{"compound": "FeNi4Pt3", "space_group": "C2/m", "method": "r2SCAN + SOC", "magnetocrystalline anisotropy energy per unit volume [MJ/m³]": 1.81, "magnetocrystalline energy [meV per magnetic atom]": 0.23, "μ₀H_K [T]": 5.6, "magnetic hardness parameter √(K/(μ₀M_s²))": 1.84, "theoretical limit of the magnetic energy product (BH)_max [kJ/m³]": 133}
{"compound": "SrCrTeO6", "space_group": "P-31c, #163", "method": "r2SCAN + SOC", "magnetocrystalline anisotropy energy per unit volume [MJ/m³]": 0.016, "magnetocrystalline energy [meV per magnetic atom]": 0.012}
{"compound": "Mn2Ni", "space_group": "I4_1/amd, #141", "method": "r2SCAN + SOC", "magnetocrystalline anisotropy energy per unit volume [MJ/m³]": -0.32, "magnetocrystalline energy [meV per magnetic atom]": -0.038}
{"compound": "NbVPd4", "space_group": "C2/m", "method": "r2SCAN + SOC", "magnetocrystalline anisotropy energy per unit volume [MJ/m³]": 0.18, "magnetocrystalline energy [meV per magnetic atom]": 0.10}
{"compound": "MoFe5Pt6", "space_group": "Immm, #71", "method": "r2SCAN + SOC", "magnetocrystalline anisotropy energy per unit volume [MJ/m³]": 1.05, "magnetocrystalline energy [meV per magnetic atom]": 0.22, "μ₀H_K [T]": 2.4, "magnetic hardness parameter √(K/(μ₀M_s²))": 1.05, "theoretical limit of the magnetic energy product (BH)_max [kJ/m³]": 236}
{"compound": "ScCoCuAl", "space_group": "F-43m", "method": "r2SCAN + SOC", "magnetocrystalline anisotropy energy per unit volume [MJ/m³]": -0.084, "magnetocrystalline energy [meV per magnetic atom]": -0.030}
{"compound": "TiCoPt6", "space_group": "P4/mmm, #123", "method": "r2SCAN + SOC", "magnetocrystalline anisotropy energy per unit volume [MJ/m³]": -0.31, "magnetocrystalline energy [meV per magnetic atom]": -0.23}
{"compound": "KSn2VF8", "space_group": "P-1, #2", "method": "r2SCAN + SOC", "magnetocrystalline anisotropy energy per unit volume [MJ/m³]": 0.031, "magnetocrystalline energy [meV per magnetic atom]": 0.036}
{"compound": "Fe4Zn", "space_group": "Fmmm, #69", "method": "r2SCAN + SOC", "magnetocrystalline anisotropy energy per unit volume [MJ/m³]": 0.51, "magnetocrystalline energy [meV per magnetic atom]": 0.048, "μ₀H_K [T]": 0.62, "magnetic hardness parameter √(K/(μ₀M_s²))": 0.39, "theoretical limit of the magnetic energy product (BH)_max [kJ/m³]": 708}
{"compound": "V2MnNiIr2Al2", "space_group": "P-4m2, #115", "method": "r2SCAN + SOC", "magnetocrystalline anisotropy energy per unit volume [MJ/m³]": -0.24, "magnetocrystalline energy [meV per magnetic atom]": -0.040}
{"compound": "Ti3CoAl3Ge2", "space_group": "P-62m, #189", "method": "r2SCAN + SOC", "magnetocrystalline anisotropy energy per unit volume [MJ/m³]": -0.088, "magnetocrystalline energy [meV per magnetic atom]": -0.074}
{"compound": "Bi2MgMnO6", "space_group": "R3", "method": "r2SCAN + SOC", "magnetocrystalline anisotropy energy per unit volume [MJ/m³]": 0.090, "magnetocrystalline energy [meV per magnetic atom]": 0.067}
{"compound": "V6CrNi", "space_group": "Cmmm, #65", "method": "r2SCAN + SOC", "magnetocrystalline anisotropy energy per unit volume [MJ/m³]": 0.10, "magnetocrystalline energy [meV per magnetic atom]": 0.064, "μ₀M_spin [T]": 0.05}
{"compound": "MgFe2RuC", "space_group": "P4/mmm, #123", "method": "r2SCAN + SOC", "magnetocrystalline anisotropy energy per unit volume [MJ/m³]": 2.97, "magnetocrystalline energy [meV per magnetic atom]": 0.57}
{"compound": "VWFe2", "space_group": "P4/mmm, #123", "method": "r2SCAN + SOC", "magnetocrystalline anisotropy energy per unit volume [MJ/m³]": 0.46, "magnetocrystalline energy [meV per magnetic atom]": 0.051, "μ₀H_K [T]": 1.7, "magnetic hardness parameter √(K/(μ₀M_s²))": 1.08, "theoretical limit of the magnetic energy product (BH)_max [kJ/m³]": 99}
{"compound": "Ca3Cr2O7", "space_group": "I4/mmm, #139", "method": "r2SCAN + SOC", "magnetocrystalline anisotropy energy per unit volume [MJ/m³]": 0.11, "magnetocrystalline energy [meV per magnetic atom]": 0.045}
{"compound": "Mn3Ni2", "space_group": "P4/mmm, #123", "method": "r2SCAN + SOC", "magnetocrystalline anisotropy energy per unit volume [MJ/m³]": -0.77, "magnetocrystalline energy [meV per magnetic atom]": -0.062}
{"compound": "TaVMn2Fe2Ge2", "space_group": "P-4m2, #115", "method": "r2SCAN + SOC", "magnetocrystalline anisotropy energy per unit volume [MJ/m³]": 0.061, "magnetocrystalline energy [meV per magnetic atom]": 0.0084}
{"compound": "wurtzite manganous oxide", "method": "r2SCAN + SOC", "magnetocrystalline anisotropy energy per unit volume [MJ/m³]": 0.10, "magnetocrystalline energy [meV per magnetic atom]": 0.017}
{"compound": "NbMnPd6", "space_group": "P4/mmm, #123", "method": "r2SCAN + SOC", "magnetocrystalline anisotropy energy per unit volume [MJ/m³]": -0.13, "magnetocrystalline energy [meV per magnetic atom]": -0.10}
{"compound": "FeIn(AsO4)2", "space_group": "I-4m2, #119", "method": "r2SCAN + SOC", "magnetocrystalline anisotropy energy per unit volume [MJ/m³]": 0.017, "magnetocrystalline energy [meV per magnetic atom]": 0.015}
{"compound": "Na3LiNiRuO6", "space_group": "C2, #5", "method": "r2SCAN + SOC", "magnetocrystalline anisotropy energy per unit volume [MJ/m³]": 0.74, "magnetocrystalline energy [meV per magnetic atom]": 0.28}
{"compound": "La3MnBi5", "space_group": "P6_3/mcm, #193", "method": "r2SCAN + SOC", "magnetocrystalline anisotropy energy per unit volume [MJ/m³]": -4.58, "magnetocrystalline energy [meV per magnetic atom]": -7.7}
{"compound": "CrMnP2", "space_group": "P2_1/m, #11", "method": "r2SCAN + SOC", "magnetocrystalline anisotropy energy per unit volume [MJ/m³]": 0.070, "magnetocrystalline energy [meV per magnetic atom]": 0.013}